DFT results

CrBr2·2H2O [C2/m] by r2SCAN+U+rVV10 => effective mass m<sub>n</sub>* for electrons 2° away from [10−1] 0.65 mₑ, electron mass 28° off the ab-plane normal 1.2 mₑ, electron effective mass m<sub>e</sub>* along the b direction 2.7 mₑ